Calculations on the (001) surface plane of rock-salt SrS (Fm-3m) (12.0 Å film) with HSE06 yield an EA of 1.61 eV.